Simulation summary

| Compound | Space group | Method | Elastic constant C33 [GPa] | Elastic constant C44 [GPa] | Poisson's ratio νH in the Hill approximation | Longitudinal acoustic velocity (polycrystalline average) [km s⁻¹] | S-wave velocity of the polycrystalline material [km s⁻¹] | θD from elastic constants [K] |
|---|---|---|---|---|---|---|---|---|
| SrLa2Se3 | P-3m1 | HSE | 92.33 | 48.97 | 0.270 | 4.269 | 2.397 | 258.6 |